Computed values

* non-crystalline InGaZnO4, In atom (bonded to 5 O and 1 H; to 5 O without the defect; 1.87 Å from the defect) at an O vacancy holding one H (charge -1; as H on metal; the missing O was bonded to 3 In; nearest metals In at 1.9 Å, In at 2.0 Å, In at 2.2 Å, Zn at 3.0 Å and In at 3.1 Å): DFT (r2SCAN) (remark: not checked against measurements; a learned potential made the glass; it may ionize in a larger cell; metals trap two of the electrons, and in HSE06 such forms are almost never as stable as charge +1; without the cell's charged background, about 0.2 eV higher per unit of positive charge; with the core hole its sign may differ) initial-state contribution to the In 1s binding energy shift from the average over In atoms in the defect-free film 0.67 eV, initial-state In 1s core-level binding energy shift relative to the same atom in the defect-free structure 0.41 eV